The etch step (*Ge)GeHCl2 → *GeCl + GeHCl(g) (GeHCl leaving) on H-terminated Ge(111) (one H per surface Ge atom) (1.25 nm² slab model) was studied in HSE06-D3(BJ)//r²SCAN+rVV10 (remark: its k-points omit Γ, so the gap may be too wide), where its calculated band gap of the thin slab before the reaction step, including surface states equals 1.82 eV, its HOMO level of the slab before the etch step (E_vac = 0) equals -5.32 eV, its slab LUMO energy vs. vacuum before the reaction step equals -3.50 eV, its calculated thin-slab E_gap incl. surface states after reaction and desorption of any volatile product equals 1.82 eV, its highest occupied energy level of the slab relative to vacuum after the reaction step and removal of any gaseous product equals -5.18 eV and its slab LUMO energy vs. vacuum after reaction, with any gas-phase product removed equals -3.36 eV.

Within hybrid DFT (HSE06), the Fe-S pair (Fe_Ga–S_O) in beta-gallia in C2/m (lowest-energy structure taken separately for each charge) (remark: the supercell may bias an open shell's anisotropy; not checked against measurements) is found to have a thermodynamic transition level ε(+2/0) relative to the valence band maximum at a hydrostatic volumetric strain of -1.5% of 1.607 eV, a thermodynamic transition level ε(+2/0) relative to the valence band maximum at a hydrostatic volumetric strain of +1.5% of 1.604 eV, a CTL (+2/0) referenced to the valence band edge, -2% in-plane biaxial strain on (001) of 1.606 eV, a CTL (+2/0) referenced to the valence band edge, +2% in-plane biaxial strain on (001) of 1.507 eV, a (+2/0) charge transition level above the VBM at -1% strain under uniaxial stress along [100] of 1.621 eV and a (+2/0) charge transition level above the VBM at +1% strain under uniaxial stress along [100] of 1.583 eV.

N on S's site next to Nb on W's site in 2H-WS2 in P63/mmc (2H polytype, at the measured lattice, charge 0, Cs symmetry, local vibrational mode: the 3rd highest of 5) was studied in hybrid DFT (HSE06), where its mode frequency (harmonic) equals 590 1/cm.

Within hybrid DFT (HSE06), the Sc-vacancy pair (Sc_Mg–Va_Mg) in MgO (magnesium monoxide) (charge +1, spin 1, about C2v symmetry, nucleus: Sc with 6 O at 2.04 to 2.18 Å, part of the defect, 4.6 Å from the atom with the most spin) (remark: transition-metal guests' couplings missed their lab check; HSE06, which gave the structure, may spread the hole too far) is found to have an isotropic ⁴⁵Sc hyperfine coupling constant A_iso of -0.10 MHz and an anisotropic hyperfine constant b of ⁴⁵Sc (A∥ = a + 2b) of 0.13 MHz.

Within RPBE//rev-vdW-DF2, the reaction Ir(CH2CHCHCH2)(Cp)* → Ir(Cp)* + CH2CHCHCH2* on Ir(111) precovered with 7.4 O per nm² (1.61 nm² cell) (remark: DFT didn't follow the whole path; the clean surface's value is doubtful; it binds differently on the clean surface) is found to have an ETS(covered) − ETS(clean), both relative to the gas phase of -0.04 eV.

Within rev-vdW-DF2, a layer of adsorbed CH3C on aluminum-terminated NiAl (100) (lateral cell area: 1.0 nm²) (remark: not checked against measurements; a forced packing, past saturation) is found to have an E_f per adsorbate at 12.1 nm⁻² (average, referenced to CH4(g) and H2(g)) of 3.19 eV.

Within hybrid DFT (HSE06), a vacant O site in wurtzite beryllium monoxide (total magnetic moment 0 μB for q = +2 and 1 μB for q = +1) is found to have an E(2+/+) - E_VBM of 4.03 eV and an E_CBM - E(2+/+) of 5.53 eV.

Sb impurity at the (10-11) symmetric tilt boundary with [1-210] tilt axis in hexagonal close-packed Ru (areal solute density 1/0.66 nm⁻²) was studied in DFT (PBEsol) (remark: only its sign in r2SCAN was checked against measurements), where its Rice-Wang change in work of separation per solute atom, solute left in its as-cleaved position (negative if embrittling) equals -2.69 eV.

Within DFT (PBEsol), substitutional Ti on Si sites at the MoSi2(110)/TaN(0001) interface (tetragonal MoSi2, Ta-terminated WC-type TaN) (areal solute density 1/0.71 nm⁻², commensurate 4:9 surface cells, θ = 0.1°, ε(TaN) = 2.8%, 2.5%) (remark: not checked against measurements; an idealized interface, with no sites tried inside the TaN) is found to have a ΔE_seg for the lowest-energy segregation site, bulk MoSi2 substitutional reference (negative = attractive) of -1.07 eV.

Within r²SCAN+rVV10 on r²SCAN geometries, the recoil ejection of H from the surface of β-phase Si3N4(0001) with F at 6.0 per nm² and NH at 6.0 per nm² (kick 50° from the outward normal at a random open azimuth to the H atom, which has 1 H-N bond to the surface and lies 0.45 Å below the highest atom, 1.50 nm² cell at 0 K) (remark: not checked against measurements) is found to have an energy to remove a neutral H atom to infinity without relaxation of 5.05 eV.

Within hybrid DFT (HSE06), an oxygen divacancy (Va_O–Va_O) in monoclinic hafnium dioxide in P2_1/c (O sites with 3 Hf ligands, mean bond length 2.08 Å, and 3 Hf ligands, mean bond length 2.08 Å, net spin moment 1 μB when the charge is +3 and 0 μB when it is +2) (remark: the pair isn't bound at some charges) is found to have a ΔQ (+3/+2) of 3.50 amu^½ Å and a largest single-atom relaxation between charge states +3 and +2 of 0.22 angstrom.

Within HSE06 ΔSCF, a C atom (bonded to 1 H at 1.09 Å and 3 Si at 1.86 to 1.87 Å; bonded to the added H; 3.9 Å into the 4H-SiC from the interface at the Si face (0001) of 4H-SiC) at a Si vacancy with added 3 H (charge -1; 3.4 Å into the 4H-SiC from the interface at the Si face (0001) of 4H-SiC) in a stack of SiO2 on the polar faces of 4H-SiC (remark: atoms' shifts narrowly missed their lab check; one small model of the interface) is found to have a ΔBE(C 1s) vs. the interior average of defect-free 4H-SiC of -0.49 eV.

Within B3LYP-D4/C-PCM, the first transition state in the aqueous cleavage of the In-O bond of InCl2(H2O)-OIn(OH)2(H2O) (a cluster model of In2O3) by HF2⁻ (3 further explicit waters, etchant at 1 mol/L, a path on which the metal first binds the new group; at this point: In-F forms) is found to have an In-O bond distance (bond to the leaving group) of 2.171 angstrom, an imaginary frequency magnitude of 95 1/cm, an In···F distance for the bond being formed of 2.974 angstrom and an angle between the forming bond and the leaving-group bond of 85 °.

A Zn atom (bonded to 4 O; 3.66 Å from the defect) at an O vacancy (charge +2; the missing O was bonded to 1 Ga and 3 Zn; nearest metals Zn at 2.0 Å, Zn at 2.1 Å, Zn at 2.1 Å, Ga at 2.5 Å and Zn at 3.2 Å) in non-crystalline In–Ga–Zn oxide with [In]:[Ga]:[Zn] = 1:3:6 was studied in HSE06 on r²SCAN geometries (remark: such values missed their lab check; a learned potential made the glass), where its ⁶⁷Zn NQCC (C_Q) equals 23.6 MHz.

Al_Zr near the a-ZrO2/a-Al2O3 interface (a-ZrO2 side, 0.7 Å from interface 1, site with 7 O nearest neighbors) was studied in hybrid DFT (HSE06) (remark: one site in one model; a metastable level; includes a wider rearrangement of the stack; involves a charge at which the stack's own anions bond to each other; not converged with the cell's size; this method missed its lab check; includes rebonding), where its ΔQ (+1/0) equals 16.8 amu^½ Å.

Within RPBE//rev-vdW-DF2, the reaction PH* → H* + P* on Al/Ru-terminated RuAl(110) (remark: not checked against measurements) is found to have a reaction energy for separately adsorbed reactants and products of -0.86 eV.

Within hybrid DFT (HSE06), interstitial Au diffusion in InP (indium monophosphide) (path: the lowest for long-range travel, charge +1) is found to have a migration energy of 0.65 eV.

Au_Mo at a ⟨100⟩-type edge dislocation in Mo (molybdenum) in Im-3m (slip vector ⟨100⟩ on (011), line sense along ⟨011⟩, one defect per 8.9 Å of dislocation length) was studied in r²SCAN on PBEsol geometries (remark: this method missed its lab check in other metals), where its defect–dislocation interaction energy, with attraction counted as positive equals 1.60 eV.

A C atom (in C6H6N; bonded to H and 2 C, and to 2 W of the surface) of the adsorbed product of the step aniline → NHPh* + H* (aniline dissociates at a bond to H) on clean W(110) (coverage = 0.88/nm2) was studied in r²SCAN ΔSCF on r²SCAN+rVV10 geometries (remark: not checked against measurements; the product may have lower forms), where its core-level C 1s binding-energy shift (relative to C bonded to H and 2 C in gaseous aniline, C-C 1.39 to 1.40 Å, after adding the adsorbate-free surface's work function) equals -0.49 eV, its initial-state part of the C 1s shift (relative to C bonded to H and 2 C in gaseous aniline, C-C 1.39 to 1.40 Å, after adding the adsorbate-free surface's work function) equals 2.36 eV and its final-state (screening) part of the C 1s shift (relative to C bonded to H and 2 C in gaseous aniline, C-C 1.39 to 1.40 Å, after adding the adsorbate-free surface's work function) equals -2.85 eV.

(Y, Cl)-codoped ZrO2 in the antipolar Pbca structure (6.25% cation and 3.12% anion substitution, respectively) (no applied stress, one SQS realization with cell contents Zr30Y2O62Cl2) was studied in DFT-LDA (remark: not checked against measurements), where its shortest pseudocubic lattice parameter equals 5.034 angstrom, its bpc (apc ≤ bpc ≤ cpc) equals 5.071 angstrom and its longest pseudocubic lattice constant equals 5.252 angstrom.

Within DFT (r2SCAN), the oxygen vacancy with an added fluorine atom near the interface of amorphous Al2O3 deposited on β-Ga2O3(-201) (a-Al2O3 side of interface 2, d = 0.7 Å) (remark: one site in one model; not checked against measurements) is found to have an energy required to remove the F atom to a free neutral atom at fixed defect charge +1 of 6.53 eV and a binding energy (positive if bound) relative to a free F atom (Fermi level at the CBM of β-Ga2O3) of 6.34 eV.

Within DFT (PBEsol), fluorine atoms randomly occupying carbon lattice sites in WC (tungsten monocarbide) in P-6m2 (defect-to-lattice-site ratio 2.9:100, corresponding to 6% of the carbon positions) is found to have a smallest nearest-neighbour separation between fluorine atoms of 4.21 angstrom, a minimum interatomic distance r_min for F-C pairs of 2.63 angstrom, a minimum interatomic distance r_min for F-W pairs of 2.12 angstrom, a smallest nearest-neighbour separation between carbon atoms of 2.82 angstrom, a minimum interatomic distance r_min for C-W pairs of 2.13 angstrom and a smallest nearest-neighbour separation between tungsten atoms of 2.74 angstrom.

The Sb-N pair (Sb_Si–N_i) in Si (elemental silicon) (lowest-energy structure taken separately for each charge) was studied in hybrid DFT (HSE06), where its formation energy relative to the unstrained crystal at -1.5% hydrostatic volume strain, defect charge 0 equals 174 meV, its formation energy relative to the unstrained crystal at +1.5% hydrostatic volume strain, defect charge 0 equals -171 meV, its strain-induced change in formation energy of the defect in charge state 0, most favourable orientation, (001) biaxial strain of -2% equals 175 meV, its strain-induced change in formation energy of the defect in charge state 0, most favourable orientation, (001) biaxial strain of +2% equals -351 meV, its formation energy at -1% strain under [110] uniaxial stress relative to the unstrained crystal, charge state 0, energetically most favourable orientation equals 15 meV and its formation energy at +1% strain under [110] uniaxial stress relative to the unstrained crystal, charge state 0, energetically most favourable orientation equals -123 meV.

C replacing In in Al3InP4 in P-43m (ordered alloy, elemental reference states for all atomic chemical potentials) was studied in rev-vdW-DF2 with HSE06 band edges (remark: not checked against measurements), where its formation energy with the Fermi level at midgap equals 3.64 eV and its defect charge state q (EF at midgap) equals 1 e.

A Ga atom (bonded to 4 O; 3.65 Å from the defect) at an O vacancy (charge 0; the missing O was bonded to 2 Ga and 1 Zn; nearest metals Ga at 1.4 Å, Ga at 1.6 Å, Zn at 2.4 Å, Ga at 3.1 Å and Ga at 3.3 Å) in amorphous GaZnO_x (Ga/Zn = 2/1) was studied in LAK on r²SCAN geometries (remark: such values missed their lab check; a learned potential made the glass), where its quadrupole interaction constant C_Q of the ⁷¹Ga nucleus equals 13.9 MHz.

Within HISS, hydrogen interstitial (H_i) in amorphous In-La oxide with In:La = 5:1 (remark: a learned potential made the glass; not checked against measurements; a larger cell would probably lower r2SCAN's barrier at some sites) is found to have a site-to-site standard deviation of the minimum single-hop barrier from metal-bound H to a hydroxyl, q = -1 of 0.48 eV.

Within HSE06-D3(BJ)//r²SCAN+rVV10 with a ωB97M-V cluster correction, the reaction O-H* + O-In(OH)2* → (O)2In(OH)* + H2O (condensation; following O-H* + InMe3 → O-InMe2* + CH4 and then O-InMe2* + H2O → O-InMe(OH)* + CH4 and then O-InMe(OH)* + H2O → O-In(OH)2* + CH4; the grafted In is bonded to one O and one OH of the surface) on amorphous SiO2 with 4.1 OH per nm² (1.45 nm² cell) (remark: not checked against measurements; one patch of a glass that a learned potential made) is found to have a reaction energy to the separated products of 0.96 eV, a reaction energy excluding product desorption of 0.09 eV and a desorption energy E_des of the gaseous product of 0.88 eV.

An ordered monolayer of the thiol C12H23F3S (R-SH → RS* + ½ H2, R = 12,12,12-trifluorododecyl) on bare Ni(111) (3.85 molecules per nm², 1 per cell) was studied in rev-vdW-DF2 (remark: this kind of calculation missed its lab check), where its adlayer thickness from the outermost atom of the uncoated surface to that of the adsorbates, disregarding hydrogen equals 12.5 angstrom.

Fd-3m Si_(1−x)In_x with x = 0.781% (3.9×10²⁰ substitutional In atoms per cm³) (periodic neutral impurities, r2SCAN lattice of the undoped host, spin-orbit coupling neglected) was studied in LAK on r²SCAN geometries (remark: not checked against measurements), where its shift of the lowest VBM sublevel (doped − undoped) equals -0.332 eV, its spectral weight carried by the lowest component of the split valence band maximum equals 24 %, its doping-induced shift of the second-lowest VBM-derived level equals 0.165 eV and its spectral weight in the next-to-lowest level arising from valence band edge splitting equals 74 %.

solid Mn(C5H5)(C3H4)(CO)2 (C3H4 has SMILES C=C=C) (molecular crystal, space group P21/c, 8 formula units per primitive cell) was studied in rev-vdW-DF2, where its mean Mn-C bond length equals 2.046 angstrom, its shortest intermolecular C···H distance equals 2.66 angstrom, its shortest intermolecular O···H distance equals 2.41 angstrom, its closest approach of hydrogen atoms in different molecules equals 2.20 angstrom and its shortest intermolecular Mn···C distance equals 4.25 angstrom.

Within RPBE on r²SCAN geometries, Na diffusing by the vacancy mechanism in TiC (titanium(IV) carbide) in Fm-3m (substituting for Ti, as a complex with a vacant Ti site) (remark: the same calculation in r2SCAN missed its lab check; a lower path may be missing) is found to have an activation energy for diffusion with a frozen-in vacancy concentration of 1.97 eV.

Within LAK on r²SCAN geometries, an O atom (bonded to 2 Ga and 1 Zn; 3.10 Å from the defect) at an O vacancy (charge 0; the missing O was bonded to 2 Ga and 1 Zn; nearest metals Ga at 1.6 Å, Zn at 1.7 Å, Ga at 2.2 Å, Ga at 2.6 Å and In at 3.3 Å) in non-crystalline In–Ga–Zn oxide with [In]:[Ga]:[Zn] = 1:4:1 (remark: such values missed their lab check; a learned potential made the glass) is found to have an electric quadrupole coupling constant C_Q of the O-17 nucleus of 5.55 MHz.